Simulation summary

m-ZrO2 (-111) slab in vacuum (P21/c, 6 cation layers), unpassivated, 44 Å² cell containing 2 Dy_Zr and 1 oxygen vacancy, dopants in the second cation layer from the surface / LDA on r2SCAN+rVV10 geometries (remark: not checked against measurements; includes a move of the O vacancy to the surface) / solution energy (taking up bixbyite Dy2O3 and giving off monoclinic ZrO2): -0.007 eV per Dy / change on doping in the vacuum-level step (face near the dopants minus far face): -0.38 eV